First-principles data

Task: estimate the r²SCAN result for Ti$_{5}$TaRu$_{6}$ in Cmmm.
Answer: density of states within about 0.4 eV of the Fermi level 0.408 states/eV per atom

Q: What does GGA-PBEsol give for Zr$_{3}$Co$_{3}$Zn$_{2}$Hg in Amm2?
A: The density of states within about 0.4 eV of the Fermi level is 0.877 states/eV per atom, the spin polarisation near the Fermi level is -3.80 % and the largest spin moment on one atom is 0.359 μB.

Q: What does GGA-PBEsol give for La5Nb2O12 in C2/m?
A: The density of states within about 0.4 eV of the Fermi level is 0.105 states/eV per atom.

Task: estimate the GGA-PBEsol result for Ag12NiIn3 in P4/mmm (+2.4% uniaxial strain along [001], other dimensions held).
Answer: density of states within about 0.4 eV of the Fermi level 0.367 states/eV per atom, energy relative to the unstrained cell 3.795 meV/atom and uniaxial stress, positive in tension 3.026 GPa

Q: What does HSE give for B$_{13}$C$_{2}$ in R$\bar{3}$m?
A: The density of states within about 0.4 eV of the Fermi level is 0.173 states/eV per atom.

Q: What does r²SCAN give for Mn$_{3}$Pt$_{7}$ in C2/m (AFM, alternating (010) planes)?
A: The density of states within about 0.4 eV of the Fermi level is 0.655 states/eV per atom, the largest spin moment on one atom is 4.095 μB and the energy relative to the ferromagnetic start is -64.77 meV per Mn atom.

Task: estimate the GGA-PBEsol result for SnGe5 in P21/m (+0.5% biaxial strain in the (001) plane).
Answer: density of states within about 0.4 eV of the Fermi level 0.072 states/eV per atom, energy relative to the unstrained cell 0.422 meV/atom and mean in-plane stress, positive in tension 0.689 GPa

Q: What does r2SCAN+rVV10 give for Sc$_{3}$Pd$_{2}$Cu in P$\bar{3}$m1 (keeping the Sc$_{3}$Au$_{2}$Cu lattice)?
A: The density of states within about 0.4 eV of the Fermi level is 0.681 states/eV per atom.

Q: What does LDA give for Ta4WSSe9 in R3m?
A: The density of states within about 0.4 eV of the Fermi level is 0.548 states/eV per atom.

Task: estimate the r2SCAN+D3(BJ) result for VSn$_{3}$Se$_{8}$ in P$\bar{3}$m1.
Answer: density of states within about 0.4 eV of the Fermi level 0.529 states/eV per atom, spin polarisation near the Fermi level 39.76 % and largest spin moment on one atom 1.531 μB

Q: What does GGA-PBEsol give for HfGa2-type TiAl$_{2}$ (at 5 gigapascals)?
A: The density of states within about 0.4 eV of the Fermi level is 0.431 states/eV per atom.

Task: estimate the SOGGA11 result for V$_{2}$Nb$_{2}$S$_{5}$Se$_{3}$ in Pm (nonmagnetic calculation).
Answer: density of states within about 0.4 eV of the Fermi level 0.618 states/eV per atom

Q: What does GGA-PBEsol give for monoclinic cerium niobate?
A: The density of states within about 0.4 eV of the Fermi level is 1.348 states/eV per atom, the spin polarisation near the Fermi level is 71.12 % and the largest spin moment on one atom is 0.736 μB.

Task: estimate the TM result for Ge$_{3}$Sc$_{2}$Se$_{3}$Te$_{3}$ in R3m (+3.6% (0001) biaxial strain, out-of-plane dimension fixed).
Answer: density of states within about 0.4 eV of the Fermi level 0.267 states/eV per atom

Q: What does HSE give for Ti$_{2}$NbMoS$_{8}$ in Pmm2 (under uniaxial strain of +2% in the [100] direction)?
A: The density of states within about 0.4 eV of the Fermi level is 0.165 states/eV per atom.

Task: estimate the r²SCAN result for Cu$_{4}$SiGeTe$_{6}$ in Cm.
Answer: density of states within about 0.4 eV of the Fermi level 0.200 states/eV per atom